DFT results

When ordered Ta0.5Nb0.5W3 [Cmmm] is calculated with HSE06, the theoretical band gap is 0.00 eV.